Computed values

crystal & symmetry & system & functional & remark & unpaired-electron count n$_{unp}$ at a net charge of 0 \\
\hline
AgZn$_2$GaSe$_4$ & I$\bar{4}$2m & manganese atom occupying a zinc lattice site ($\mathrm{Mn_{Zn}}$) & r2SCAN with HSE06 band edges & further charges may be stable; Its formation energy is below zero at every Fermi level, so either the crystal takes up this defect in bulk, or a competing phase that would limit it isn't listed & 5 \\